1. BaInPbH (P3m1): r2SCAN+rVV10 energy of formation -0.55 eV per atom
2. Cu2SiSe3 (Cc): HSE06 hybrid DFT net moment 0.00 μB per atom